{"formula": "orthorhombic Cr7C3", "measured": "Cr7C3 (trigonal, P31c): cohesive energy = 5.35 eV per atom (atomization energy from thermochemical data at 298 K)", "xc": "r2SCAN+rVV10", "cohesive energy [eV per atom]": 4.90}